Calculated properties

With BEEF-vdW, we obtain for the (010) surface of Sn2Te5 (C2/m) (4.3 Å film) an EA of 4.11 eV.